At the r2SCAN+rVV10 level, a substrate-free (100) film of beta-Ga2O3 (C2/m) made up of 6 cationic layers (Miller indices referred to a 12.2 × 3.0 × 5.8 Å cell, 2×1 surface cell, 4 H2O adsorbed per 35 Å² cell on each surface) (remark: not checked against measurements) shows a surface stress along the cell's 6.08 Å edge (positive if tensile) of 0.41 N/m, a surface stress perpendicular to the cell's 6.08 Å edge (positive if tensile) of 1.73 N/m and a magnitude of the shear surface stress along the cell's 6.08 Å edge of 0.20 N/m.